DFT results

r²SCAN+rVV10 predicts that Mg2Be6Te3Se5 (P1, No. 1) has a shear modulus μ of 33 GPa and a Young modulus of 85 GPa.
r2SCAN meta-GGA predicts that Li4BiNb3O12 (R3, No. 146) has a shear modulus μ of 74 GPa and a Young modulus of 184 GPa.